Simulation summary

According to DFT-r2SCAN, Au in Fm-3m (in tension along [110], other stresses relaxed) has an elastic modulus E in the small-strain limit of 51 GPa.

According to DFT-r2SCAN, WSi<sub>2</sub> in I4/mmm, No. 139 (C11b crystal, stretched in the [001] direction, cell otherwise free to relax) has an elastic modulus E in the small-strain limit of 552 GPa.

According to r2SCAN+rVV10, C in P63/mmc (graphitic structure, in tension along [2-1-10], other stresses relaxed) has an elastic modulus E in the small-strain limit of 1077 GPa.

According to DFT-r2SCAN, ZrO<sub>2</sub> in P4<sub>2</sub>/nmc, No. 137 (tetragonal structure, in tension along [001], other stresses relaxed) has an elastic modulus E in the small-strain limit of 285 GPa.

According to DFT-r2SCAN, Ge in Fd-3m, No. 227 (under [210] uniaxial tensile stress) has an elastic modulus E in the small-strain limit of 121 GPa.

At the DFT-r2SCAN level, Ru in Fm-3m, No. 225 (under [100] uniaxial tensile stress) shows an elastic modulus E in the small-strain limit of 340 GPa.

At the DFT-r2SCAN level, Ta in Im-3m (in tension along [111], other stresses relaxed) shows an elastic modulus E in the small-strain limit of 196 GPa.

According to DFT-r2SCAN, Si<sub>3</sub>N<sub>4</sub> in P6<sub>3</sub>/m, No. 176 (β-Si<sub>3</sub>N<sub>4</sub>-type phase, tensile loading in the [10-10] direction, all other stresses zero) has an elastic modulus E in the small-strain limit of 345 GPa.

According to DFT-r2SCAN, NbN in Fm-3m, No. 225 (under [111] uniaxial tensile stress) (remark: in r2SCAN the structure is unstable, or nearly so, even before it's strained) has an elastic modulus E in the small-strain limit of 184 GPa.

According to DFT-r2SCAN, GeTe in R3m (polar rhombohedral structure, in tension along [10-10], other stresses relaxed) has an elastic modulus E in the small-strain limit of 65 GPa.

According to DFT-r2SCAN, GaN in P6<sub>3</sub>mc, No. 186 (WZ, [2-1-13] tension, other σ<sub>ij</sub> = 0) has an elastic modulus E in the small-strain limit of 281 GPa.

At the DFT-r2SCAN level, SiO2 in P3121 (α-quartz structure, in compression along [2-1-10], other stresses relaxed) shows an elastic modulus E in the small-strain limit of 75 GPa.

At the DFT-r2SCAN level, SiC in P6<sub>3</sub>mc, No. 186 (4H, uniaxial tensile stress along [2-1-13]) shows an elastic modulus E in the small-strain limit of 523 GPa.

According to DFT-r2SCAN, BAs in F-43m (in tension along [111], other stresses relaxed) has an elastic modulus E in the small-strain limit of 342 GPa.

According to DFT-r2SCAN, Cu in Fm-3m, No. 225 ([111] compression with full transverse and shear relaxation) has an elastic modulus E in the small-strain limit of 232 GPa.